Computed values

| Crystal | Space group | Case | Theory | Electron affinity (EA) [eV] |
|---|---|---|---|---|
| Ca3GeN3 | #148 | (10-11) facet, outermost layer Ca, subsurface N, from the bulk band edges | HSE06 | 1.58 |
| PbSb2Te4 | #166 | (10-14) facet, outermost layer a half layer of Pb, subsurface Te, from the bulk band edges | HSE06 | 3.97 |
| Mg6Ge2Si | #71 | (0 0 1) facet, outermost layer a half layer of Mg2Si, subsurface Mg2Ge, from the bulk band edges | HSE06 | 3.35 |
| low-pressure magnesium boron nitride | - | (10-10) facet, outermost layer Mg2N, subsurface Mg2B2N4, from the bulk band edges | r²SCAN | 2.23 |
| SrGa2Sb2O7 | R32 | (0001) surface, ending in half a plane of O over Sb, from the bulk band edges | HSE06 | 2.77 |
| Co2Sn3Te3 | R-3 | (01-12) surface, ending in Te over Sn3Te2, from the bulk band edges | HSE06 | 3.79 |
| AlCr5Se8 | F-43m | (311) surface, ending in Se (out of 3 Se) over Se, Al, 2 Cr (out of 3 Cr) and Cr, from the bulk band edges | r²SCAN | 4.67 |
| CsTiBr3 | C2/m | (010) surface, ending in half a plane of Br over CsTiBr, from the bulk band edges | r²SCAN+U+rVV10 | 2.93 |